When Ti2PtGa (P4/mmm) is calculated with r2SCAN, the DOS at E$_F$ is 0.60 per eV per atom.
We ran r2SCAN on ScMgAgGa (#216) and found that its DOS at E$_F$ is 0.33 per eV per atom.
We ran r2SCAN on Ca2TiIr4Si3 (P-4m2) and found that its DOS at E$_F$ is 0.41 per eV per atom.
When Sc$_6$NiTe$_2$ (#189) is calculated with r2SCAN, the DOS at E$_F$ is 1.08 per eV per atom.
When SrZrBi (P4/nmm) is calculated with r2SCAN+rVV10, the DOS at E$_F$ is 0.33 per eV per atom.
We ran r2SCAN on PdPtAgAl (#99) and found that its DOS at E$_F$ is 0.25 per eV per atom.
We ran r2SCAN on Y$_2$ZnSn (#11) and found that its DOS at E$_F$ is 0.67 per eV per atom.
We ran r2SCAN on Ba$_3$CoN$_2$F (#123) and found that its DOS at E$_F$ is 0.32 per eV per atom.
We ran r2SCAN on WC-type CrC and found that its DOS at E$_F$ is 0.30 per eV per atom.
We ran r2SCAN on CaCu$_4$Zn$_8$ (#139) and found that its DOS at E$_F$ is 0.34 per eV per atom.
We ran r2SCAN on Ti$_3$Mo$_3$Ga$_2$ (#25) and found that its DOS at E$_F$ is 1.17 per eV per atom.
When Pt3GaB (R32) is calculated with r2SCAN, the DOS at E$_F$ is 0.23 per eV per atom.
When MnPdPtGa (#119) is calculated with r2SCAN, the DOS at E$_F$ is 0.29 per eV per atom.
We ran r2SCAN on MgRh$_2$Al$_2$ (#127) and found that its DOS at E$_F$ is 0.29 per eV per atom.
When LaNiAuSn2 (P4/nmm) is calculated with r2SCAN, the DOS at E$_F$ is 0.38 per eV per atom.
We ran r2SCAN on Pt$_{12}$Sn$_3$Bi (#123) and found that its DOS at E$_F$ is 0.27 per eV per atom.